compound  symmetry  system  theory  remark  surface energy [J/m²]
monoclinic Ag2In2SeS3  C2  (20-1) slab  r2SCAN+rVV10  -  0.53
cubic ReCo2  Fd-3m  (110) slab  r2SCAN  -  2.98
orthorhombic KLi2As  Pmmn  (011) slab  r2SCAN  -  0.39
tetragonal Ba8HfTi7O24  I4mm  (211) slab  r2SCAN  -  1.34
tetragonal Sr3Al2O6  I4/mmm  (001) slab  r2SCAN+rVV10  -  0.86
Cu3Ti3S8  R-3m  (01-12) surface  r2SCAN  -  0.44
KTlSe3  P21/c  (100) surface  r2SCAN  -  0.08
LiTl2GaF6  Fm-3m  (111) surface  r2SCAN  -  0.25
monoclinic ZnBeGe2N4  Pc  (110) slab  r2SCAN  may be polar  2.00
rhombohedral Ag6MnF12  R-3  (21-31) slab  r2SCAN  -  0.31
cubic BiCu3Ni4O12  Im-3  (110) slab  r2SCAN  -  1.18
chalcopyrite-type ZnGeP2  -  (110) slab  r2SCAN+rVV10  -  1.04